First-principles data

formula; symmetry; system; theory; remark; result
the gas-phase reaction GaBr3 + HF → GaFBr2 + HBr; -; -; ωB97M(2)//PBE0-D3(BJ); "not checked against measurements; the saddle lies below the separated products; the barrier from the reactants' complex may be much higher"; one-step activation enthalpy at 298 K relative to the separated reactants 22.9 kJ mol⁻¹
a-InGaO (In:Ga = 3:1); -; "O atom (neighbours Ga at 1.82 Å (which has 4 O), In at 2.10 Å (6 O), In at 2.21 Å (6 O); 2.4 Å from the defect) at interstitial H (charge -1; as H on metal; nearest metals In at 1.8 Å, In at 2.0 Å, Ga at 2.4 Å, In at 2.9 Å and In at 3.5 Å)"; HSE06 on r2SCAN geometries; "such values missed their lab check; a learned potential made the glass; usually not the lowest form at this charge; includes a lasting rearrangement of the glass"; "¹⁷O NMR quadrupolar coupling parameter C_Q 5.64 MHz; EFG tensor asymmetry 0.49"
gaseous Mo(NtBu)(NMe2); -; name: (tert-butylimido)(dimethylamido)molybdenum; ωB97M-V without VV10//ωB97X-D3(BJ); -; permanent dipole moment 1.51 D
perovskite SrHfO3 with 1 Mg for Sr in 8 formula units; -; stress-free, space group Pm; r2SCAN+rVV10; not checked against measurements; "mean bond distance around Sr 2.659 Å; minimum bond length around Sr 2.472 Å; effective CN of Sr atoms 8; maximum atomic displacement of Sr relative to its ideal position 0.23 Å; mean bond distance around Mg 2.064 Å; minimum bond length around Mg 2.049 Å"
4H-carborundum; -; Ge_{C} defect, 4H phase, defect on the C h site, charge state +1, 1 unpaired spin, without free-carrier scattering, orientationally averaged; r2SCAN + T-matrix and Boltzmann transport; "this method missed its lab check on dopants that give free carriers; the defect's scattering is probably a little low; leaves out scattering by the defect's spin or reorientation; rough, as its electronic state depends on the k-points"; "phonon thermal conductivity at 300 K and a defect density of 1 × 10¹⁷ cm⁻³ 425 W/m-K; κ_L at 300 K with 1 × 10¹⁸ defects/cm³ 399 W/m-K; κ_lat(300 K) at a defect concentration of 1×10¹⁹ cm⁻³ 299 W/m-K; phononic thermal conductivity at 300 K with 1 × 10²⁰ defects per cubic centimeter 149 W/m-K"
initially bare Si0.5Ge0.5(100), with buckled dimers (p(2×2)), after adsorbing 3.3 F per nm²; -; reaction HF(g) → F(surface) + 1/2 H2(g), 1.23 nm² surface cell; HSE06//r2SCAN+rVV10; "r2SCAN+rVV10 missed its lab check on metals; one random arrangement of the alloy"; coverage-averaged reaction energy, 0 → this coverage -1.66 eV
Br⁺ fragment ion production via e⁻ + SnCl₂Br₂ → SnCl₂Br + Br⁺ + 2e⁻ in the gas phase; -; -; B2GP-PLYP-D3(BJ)//ωB97X-D3(BJ); not checked against measurements; 0 K thermochemical threshold energy 14.65 eV
LuOsB2; Pnma; axes b < a < c; DFT (r2SCAN); -; "unit cell dimension a 5.779 Å; b-axis lattice constant 5.243 Å; unit-cell parameter c 6.282 Å"
an antiparallel bilayer of WSi2N4 with its upper layer shifted 7/12 of the cell's long diagonal from AbBcBbA AcCbCcA stacking; -; sites lettered from the bottom, anions in capitals, AbBcBbA BaAcAaB is at 1/3; r2SCAN+rVV10; not checked against measurements; "energy relative to AbBcBbA BaAcAaB stacking 40.97 meV per unit cell; perpendicular distance between facing atomic planes of neighbouring layers 3.130 Å"
reaction CHFBrI(g) + e⁻ → CHFI⁺(g) + Br⁻(g) + e⁻; -; -; r2SCAN-D4//ωB97X-D3(BJ); not checked against measurements; 0 K thermochemical threshold energy 7.49 eV
ruthenium monoaluminide; Pm3̄m; free-standing wire, 0.98 nm across and running along [110],, 24 atoms/cell, cell formula Al₁₂Ru₁₂; PBEsol on rescaled r2SCAN geometries; this method missed its lab check on elements' work functions; work function 4.48 eV
formation of MoF₅ and SiH₃F from MoF₆ and SiH₃ via gas-phase abstraction; -; -; PBE0-D3(BJ)//ωB97X-D3(BJ); the same calculation in ωB97M-V missed its lab check on transition metals' reaction enthalpies; 298 K reaction enthalpy -251.3 kJ mol⁻¹